Calculated properties

- SrZn2In (space group F-43m, no. 216), same cell size and shape as SrMg2In: LDA (VWN) computed band gap 0.00 eV
- Nb3MoS5Se3 (space group P3m1): r²SCAN computed band gap 0.00 eV